Computed values

[DFT (PBEsol)] Hf5Zr2N7 (I4/mmm): ΔH_f = -1.9 eV atom⁻¹
[DFT (PBEsol)] Pd4Cu3Sn2 (C2/m): ΔH_f = -0.4 eV atom⁻¹
[vdW-DF2] ordered Hf1.5Zr0.5CSn (P3m1) (remark: doubtful: it includes the strain energy of another functional's geometry): ΔH_f = -0.6 eV atom⁻¹
[DFT (PBEsol)] Ta2NbC3 (P-3m1): ΔH_f = -0.7 eV atom⁻¹
[HSE06 hybrid DFT] MgNb2Ir3 (P4/mmm) (remark: doubtful: it includes the strain energy of another functional's geometry): ΔH_f = -0.6 eV atom⁻¹
[BEEF-vdW] Hf3TaNi2 (Fmm2) (remark: doubtful: it includes the strain energy of another functional's geometry): ΔH_f = -0.3 eV atom⁻¹
[PET-MAD-S 1.6 (machine-learned potential)] Ba3Al4 (Immm): ΔH_f = -0.2 eV atom⁻¹
[r2SCAN meta-GGA] La2Ir5Ni5 (Pmmm): ΔH_f = -0.4 eV atom⁻¹
[MS0] VIrCoAl (F-43m) (remark: doubtful: it includes the strain energy of another functional's geometry): ΔH_f = -0.8 eV atom⁻¹
[BLYP] Na2GaBO4 (I-4): ΔH_f = -2.1 eV atom⁻¹
[r2SCAN meta-GGA] IrNiO4 (I41md) (remark: doubtful): ΔH_f = -1.0 eV atom⁻¹
[r2SCAN meta-GGA] PdAuAgCu (P4mm): ΔH_f = -0.1 eV atom⁻¹
[PET-OMAD-S (machine-learned potential)] ordered Mo0.75W0.25Pt2 (C2/m): ΔH_f = -0.4 eV atom⁻¹
[DFT (PBEsol)] In4GaBAs6 (Pm): ΔH_f = 0.0 eV atom⁻¹
[TM] BaSrNi2O6 (P-6m2): ΔH_f = -1.9 eV atom⁻¹
[MS1] BaMn2Al9 (P6/mmm) (remark: doubtful: it includes the strain energy of another functional's geometry): ΔH_f = -0.2 eV atom⁻¹
[PET-OMAD-S (machine-learned potential)] HgMgTe2 (R3m): ΔH_f = -0.5 eV atom⁻¹
[HSE06 hybrid DFT] NbMnAs (P-62m) (remark: not the ground state; doubtful: it includes the strain energy of another functional's geometry): ΔH_f = -0.3 eV atom⁻¹
[HSE06 hybrid DFT] PdNi5 (P-3m1) (remark: doubtful): ΔH_f = -0.1 eV atom⁻¹
[DFT (PBEsol)] ordered Mg0.5Zn0.5Sc2Se4 (F-43m): ΔH_f = -1.5 eV atom⁻¹
[HSE06 hybrid DFT] BaPtAuBiSb (P21/m) (remark: doubtful: it includes the strain energy of another functional's geometry): ΔH_f = -0.8 eV atom⁻¹
[PET-OMat-S+D3(BJ) (machine-learned potential)] ordered AlP0.125As0.375Sb0.5 (R3m): ΔH_f = -0.2 eV atom⁻¹
[MS-B86bl] Pd5PtB4 (C2): ΔH_f = -0.2 eV atom⁻¹
[PET-OMat-S (machine-learned potential)] ScTlGeCl6 (P312): ΔH_f = -1.7 eV atom⁻¹
[r2SCAN meta-GGA] Pd6SiSb2 (P-62m): ΔH_f = -0.5 eV atom⁻¹
[PET-OMat-S+D3(BJ) (machine-learned potential)] BiSb3Se4Te2 (Cm), isolated sheet, 1-layer slab: ΔH_f = -0.2 eV atom⁻¹
[HSE06 hybrid DFT] Mg4Pt2Ga3 (C2/m) (remark: doubtful: it includes the strain energy of another functional's geometry): ΔH_f = -0.6 eV atom⁻¹
[HSE06 hybrid DFT] ordered Hf0.5Ti1.5Ga (Pmc21) (remark: doubtful: it includes the strain energy of another functional's geometry): ΔH_f = -0.4 eV atom⁻¹
[MACE-MPA-0 (machine-learned potential)] BaLaTe2 (R-3m): ΔH_f = -1.7 eV atom⁻¹
[DFT (PBEsol)] Mg4Pd5Au (P4/mmm): ΔH_f = -0.6 eV atom⁻¹
[HSE06 hybrid DFT] BaSc2S3 (P-3m1) (remark: doubtful: it includes the strain energy of another functional's geometry): ΔH_f = -2.0 eV atom⁻¹
[r²SCAN+D4] Ga2AlP3 (C2) (remark: doubtful: it includes the strain energy of another functional's geometry): ΔH_f = -0.6 eV atom⁻¹